DFT results

At the DFT-PBEsol level, Ru3Pt (space group Imm2) (+1.5% biaxial strain in the (001) plane) shows an electronic DOS in a window of about ±0.2 eV centered on the Fermi energy of 1.115 states/eV per atom, an average Fermi velocity of 3.851 10⁵ m/s, a strain energy E_s of 12.04 meV per atom and an average in-plane stress (tensile positive) of 9.099 GPa.
According to DFT (r2SCAN), La3YV4O16 (lanthanum yttrium vanadium oxide) (space group C222, orthorhombic) has a magnetic moment of 0.00 μB/atom.